Simulation summary

| Formula | Space group | System | Method | Remark | Result | observed |
|---|---|---|---|---|---|---|
| Mo1 O1 Se1 | P2_13 | - | PBEsol | - | frequency of the lowest Γ-point optical mode (negative values denote imaginary frequencies) 89.40 cm-1 | - |
| O9 Pb3 Ti2 Zr1 | Cmm2 | at 7.5 GPa | PBE | - | frequency of the lowest Γ-point optical mode (negative values denote imaginary frequencies) 28.83 cm-1 | - |
| rhombohedral BaTiO3 | - | - | LDA | doubtful | frequency of the lowest Γ-point optical mode (negative values denote imaginary frequencies) 173.4 cm-1; linear birefringence (e-ray index minus o-ray index) -0.066 | BaTiO3 (P4mm): size of the birefringence = 0.064 (single crystal, at 600 nm) |
| Hg1 S1 Te1 Zn1 | R3m | at 4 GPa | revPBE+D3(BJ) | - | frequency of the lowest Γ-point optical mode (negative values denote imaginary frequencies) 34.79 cm-1 | - |
| Fe2 Ni2 Pt1 | R-3m | - | EAM (force field) | - | frequency of the lowest Γ-point optical mode (negative values denote imaginary frequencies) 47.70 cm-1 | - |
| Bi3Sb | R3m | - | PBEsol+D3(BJ) | - | frequency of the lowest Γ-point optical mode (negative values denote imaginary frequencies) 58.76 cm-1 | - |
| Al3 As2 Sb1 | I-4m2 | - | PET-MAD-S 1.6 (machine-learned potential) | - | frequency of the lowest Γ-point optical mode (negative values denote imaginary frequencies) 75.16 cm-1 | - |
| AlIn5NAs5 | Pm | - | MACE-MPA-0 (machine-learned potential) | - | frequency of the lowest Γ-point optical mode (negative values denote imaginary frequencies) -226.6 cm-1 | - |
| B2 WMo | Pm-3m | +1.5% biaxial strain in the (001) plane | PET-MAD-S 1.6 (machine-learned potential) | - | frequency of the lowest Γ-point optical mode (negative values denote imaginary frequencies) 171.2 cm-1 | - |
| Mg1 O4 Sn3 | Cm | +2.4% uniaxial strain along [001] | r²SCAN+rVV10 | - | frequency of the lowest Γ-point optical mode (negative values denote imaginary frequencies) 24.03 cm-1 | - |
| Ge1 Mn1 O3 | R3c | - | PET-OMat-S (machine-learned potential) | - | frequency of the lowest Γ-point optical mode (negative values denote imaginary frequencies) 155.0 cm-1 | - |
| S4 Ti1 Zr1 | P-3m1 | -2.4% biaxial strain in the (0001) plane | PBE+D3(BJ) | - | frequency of the lowest Γ-point optical mode (negative values denote imaginary frequencies) 42.13 cm-1 | - |
| K2 Pt1 S1 Se1 | Pmmm | -2.4% biaxial strain in the (001) plane | PBE | - | frequency of the lowest Γ-point optical mode (negative values denote imaginary frequencies) 34.93 cm-1 | - |
| Sr2TiCrTe6 | P-3m1 | - | MACE-MPA-0 (machine-learned potential) | - | frequency of the lowest Γ-point optical mode (negative values denote imaginary frequencies) -42.63 cm-1 | - |
| Mo1 Ni1 P2 | P6_3/mmc | +2.4% uniaxial strain along [0001], other dimensions held | MACE-MPA-0 (machine-learned potential) | - | frequency of the lowest Γ-point optical mode (negative values denote imaginary frequencies) 83.31 cm-1 | - |
| Mg1 N2 Sn1 | P3m1 | -3% biaxial strain in the (0001) plane | PBE | - | frequency of the lowest Γ-point optical mode (negative values denote imaginary frequencies) 115.1 cm-1 | - |